Simulation summary

PBEsol ΔSCF on r²SCAN+rVV10 geometries run on (1̄11)-oriented monoclinic HfO₂ after surface hydroxylation (2.3 × 10¹⁴ terminal and 2.3 × 10¹⁴ bridging OH groups/cm²), surface Hf atom (bonded to 6 O; 1.5 Å below the adsorbate-free surface's top heavy atom) beside the adsorbed product of the step O-H* + (O)2Hf(C5H5)(NMe2)* → (O)3Hf(C5H5)* + HNMe2 (earlier: HfCp(NMe2)3 binds at O-H and loses NMe2 as HNMe2, then the grafted group loses NMe2 as HNMe2 to another O-H), coverage = 0.76/nm2 (remark: its lab check passed, but had no case like this; the product may have lower forms; less sure for a transition metal in a compound) finished: Hf 4f7/2 BE shift from the substrate signal = 0.36 eV
PBEsol ΔSCF on r²SCAN+rVV10 geometries run on bare Ge(100) p(2×2) surface with tilted dimers, O atom (bonded to H and C) of intact adsorbed acetic acid, coverage = 0.78/nm2 (remark: less sure, as electrons probably drifted into a level that the hole pulls down) finished: O 1s XPS peak position on a binding-energy scale zeroed at the adsorbate-free surface's vacuum level and calibrated with one measured line = 538.81 eV
ωB97M-V/C-PCM//B3LYP-D4 run on Si–O bond cleavage in Si(OH)₃-OZr(OH)₃ (zirconium silicate cluster model) by HF₂⁻ in aqueous solution, 1 M etchant, 3 more waters treated explicitly, associative channel (remark: this method missed its lab check; the metal has fewer neighbors than in many solids, so may react far more easily than its film; the metal may hold too few waters; forms with a further bridge, which can be much lower, were left out) finished: ΔG‡(25 °C, largest rise from reactants or any earlier minimum) = 43.6 kJ/mol, log₁₀(k_TST/s⁻¹) per bond (25 °C, [etchant] = 1 M) = 5.2
harmonic transition-state theory on r²SCAN+rVV10//rev-vdW-DF2 run on the reaction Mo(CH2CHCH2)Cp(CO)* → Mo(CH2CHCH2)(Cp)* + CO* on Mo(110) (remark: the same calculation in rev-vdW-DF2 missed its lab check on barriers) finished: 200 °C forward rate constant, log10(k/s⁻¹) = 5.0, 300 °C forward rate constant, log10(k/s⁻¹) = 6.4, 400 °C forward rate constant, log10(k/s⁻¹) = 7.3, log10 of the reverse rate constant in s⁻¹ at 300 °C, per site at unit coverages = 7.1
r²SCAN+rVV10//rev-vdW-DF2 run on Ta(NH₃)Cl₂* → Ta(HCl)(NH₂)Cl* on the N-terminated ε-TaN(101̄1) surface (remark: this method puts whole depositions too far uphill) finished: ΔE of reaction with adsorbates at infinite separation = 1.34 eV
scalar-relativistic MP2 run on an isolated pair of neutral Si and Bi atoms, lowest electronic state found, relative to the separate atoms (remark: not checked against measurements; lacks spin-orbit coupling, which matters here) finished: potential energy of interaction with the atoms 1 Å apart = 145.5 eV, potential energy of interaction with the atoms 1.1 Å apart = 94.76 eV, potential energy of interaction with the atoms 1.2 Å apart = 62.71 eV, potential energy of interaction with the atoms 1.3 Å apart = 41.68 eV, potential energy of interaction with the atoms 1.4 Å apart = 27.42 eV, potential energy of interaction with the atoms 1.5 Å apart = 17.56 eV
r²SCAN+rVV10//rev-vdW-DF2 run on reaction IrCl(CO)₃* + AlH₂* → Ir(CO)₃* + AlH₂Cl* on the Al/Ir-terminated IrAl(110) surface (remark: the same calculation in rev-vdW-DF2 missed its lab check; a bond is so stretched that an adsorbate may be little more than its pieces; the barrier may be far too high, as the path may not begin at the reactant's lowest pose; only an estimate, as no saddle converged) finished: ETS − EIS, with the reactants adsorbed separately as the initial state = 1.16 eV
GGA-PBEsol run on Sn₃Zr₅Si (space group P6₃/mcm), crystal structure from r2SCAN finished: average Fermi velocity = 3.55 ×10⁵ m/s
r²SCAN run on low-density a-InGaZnO₄ (ρ = 5.53 g/cm³), O atom (bonded to 4 In; 3.35 Å from the defect) at an O vacancy holding one H (charge -1; as H on metal; the missing O was bonded to 2 In and 1 Zn; nearest metals In at 2.0 Å, In at 2.1 Å, Zn at 2.7 Å, Zn at 3.5 Å and In at 3.6 Å) (remark: not checked against measurements; a learned potential made the glass; it may ionize in a larger cell; metals trap two of the electrons, and in HSE06 such forms are almost never as stable as charge +1; without the cell's charged background, about 0.2 eV higher per unit of positive charge; with the core hole its sign may differ) finished: initial-state oxygen 1s core-electron binding energy minus its mean value in the film without defects = 0.02 eV, change in the atom's initial-state O 1s binding energy on introducing the defect = 0.11 eV
BEEF-vdW on rescaled rev-vdW-DF2 geometries run on subsurface interstitial O under the Al-terminated θ-CuAl2(001) surface, the most weakly bound atom of an adsorbed layer of 9.6 O atoms/nm² (7 per cell), with the others left on the surface, most stable site 2.15 to 5 Å deep (remark: the same calculation in rev-vdW-DF2 missed its lab check on pure metals; the layer reconstructs the surface, and other reconstructions may be lower; a whole plane shifted sideways, so it may depend on the slab's size) finished: energy relative to the O adatom = 0.50 eV
ωB97M-V//ωB97X-D3(BJ) run on gaseous CoCl2Br, name: bromodichlorocobalt (remark: not a one-electron transition, so may not be a spectrum's first strong band) finished: energy change of the anion on relaxation from the neutral geometry = -0.36 eV
HSE06 on r²SCAN geometries run on Si3Ge (P-4m2) with Sb on 6.25% of the Ge sites (7.5×10²⁰ cm⁻³), ordered alloy, periodic array of neutral dopants, at the undoped r2SCAN lattice, no spin-orbit coupling (remark: this method missed its lab check; the sampled k-points may miss some valleys) finished: electron optical effective mass (undoped host, same electron concentration, jellium background) = 0.428 m0, unscreened Drude plasma energy with the dopants replaced by jellium at the same free-electron density = 1.56 eV